With r2SCAN0+SOC, we obtain for InGaAl4N3P3 (space group Cm) (uniaxial strain ε = -1.5% along [100]) a calculated electronic band gap of 2.11 eV. With HSE06, we obtain for In3AlAs4 (space group P3m1) a cell volume per atom of 27.0 Å3/atom. With TM, we obtain for Ba3Mg2ZnCu6 (space group C2/m) a calculated electronic band gap of 0.00 eV. Calculations on K4Ba4As3P (space group P-43m) with PBEsol+D3(BJ) (remark: doubtful: it includes the strain energy of another functional's geometry) yield a ΔHf of -0.74 eV/atom. With MN12-SX, we obtain for Sb2S3 (space group R-3m) a calculated minimum direct band gap of 0.999 eV. Measurements on Sb2S3 (Pnma) find a smallest direct gap of 1.72 eV (single crystal, optical absorption). Calculations on CuAlSeTe (space group Cc) with PBEsol (remark: doubtful) yield a static dielectric constant κ of 11.2. With r²SCAN, we obtain for Na2MgHgF6 (space group R3) (uniaxial [1-100] strain of +1%, laterally clamped) a minimum optical phonon frequency ω_min at the Γ point (imaginary modes negative) of 104.6 cm-1, an average high-frequency dielectric constant of 2.210 and an isotropically averaged refractive index n(λ → ∞) of 1.486. With HSE06+D3(BJ), we obtain for TlGaSSe (space group P63mc) a c33 of 50.05 GPa, a c44 of 13.49 GPa and a νH of 0.259. With r²SCAN, we obtain for Cd2HgSe3 (space group Cc) (biaxial ε∥ = -1.5%, (001) plane) an elastic strain energy of 3.407 meV per atom and a mean in-plane stress (negative in compression) of -1.262 GPa. Calculations on fluorite-type SrCl2 (biaxial ε∥ = -1.5%, (001) plane) with PBEsol yield a minimum optical phonon frequency ω_min at the Γ point (imaginary modes negative) of 148.9 cm-1, a lattice thermal conductivity at 300 K, averaged over x, y and z of 3.336 W/m·K, a lattice contribution to the thermal conductivity normal to the c axis at 300 K of 3.400 W/m·K, a lattice thermal conductivity κL along c at 300 K of 3.209 W/m·K and a directionally averaged lattice thermal conductivity at 300 K without isotope scattering of 3.366 W/m·K. In experiments on unstrained SrCl2 (Fm-3m), the thermal conductivity is 2.2074 W/(m K) (ceramic, 299.01 K, hot pressed with 3 vol% TiO2, corrected for TiO2 and radiation, radial heat flow), the thermal conductivity is 2.11 W/(m K) (ceramic, 300 K, hot-pressed, impure, corrected for 3 vol% TiO2 opacifier) and the thermal conductivity is 2.2074 W/(m K) (ceramic, 299.01 K, 99% dense, hot pressed with 3 vol% TiO2, corrected for radiation and TiO2, radial heat flow). With rVV10, we obtain for SeOCl2 (space group P21/m) a cell volume per atom of 23.8 Å3/atom. Calculations on In5Zn (space group C2/m) with HSE12s (remark: doubtful: it relaxed to a cell whose proportions differ from the given one's by over 8%) yield a calculated electronic band gap of 0.00 eV.